Calculated properties

At the a learned potential, on a structure that the potential relaxed and DFT didn't level, Ba3Cu2Ge7S18 in P1 shows a V<sub>MLIP</sub> (MLIP-relaxed geometry, not DFT-relaxed) of 22.46 Å3/atom, a MLFF formation energy E<sub>form</sub> of the MLFF-optimised structure without DFT re-optimisation of -0.887 eV atom⁻¹ and a MLIP energy above competing phases (MLIP-relaxed structure, no DFT relaxation) of 27 meV atom⁻¹. Measurements on Sr3V2O8 (R-3m) find an optical gap of 3.85 eV (rhombohedral, fundamental absorption boundary, optical absorption). At the r2SCAN+D3 level, Sr3V2O8 in R-3m shows a calculated E<sub>gap</sub> of 4.12 eV. At the r2SCAN level, triclinic Ni<sub>2</sub>SnSb<sub>3</sub>As<sub>2</sub> in P-1 shows a V/N of 21.9 Å3/atom. According to HSE06, trigonal YAlSiSe in P3m1 has a V/N of 23.8 Å3/atom.